DFT results

| Formula | Symmetry | Case | Method | Remark | Isotropic ⁵⁹Co hyperfine coupling a [MHz] | Axial ⁵⁹Co hyperfine coupling b (A∥ = a + 2b) [MHz] |
|---|---|---|---|---|---|---|
| gallium nitride (GaN) | - | Co_Ga, charge -1, spin 3/2, about C3v symmetry, nucleus: Co with 4 N at 2.02 to 2.03 Å, part of the defect and with the most spin | HSE | transition-metal guests' couplings missed their lab check; the orbital term is left out, and may be large | -118 | -2.22 |
| monoclinic hafnium oxide | P2₁/c, no. 14 | Co_Hf, charge 0, spin 5/2, about C1 symmetry, nucleus: Co with 6 O at 1.85 to 2.14 Å, part of the defect and with the most spin | r2SCAN on HSE06 geometries | transition-metal guests' couplings missed their lab check; a lower, rearranged state exists; the orbital term is left out, and may be large; in a test radical the isotropic part was over 25% off the all-electron value | -116 | 27.8 |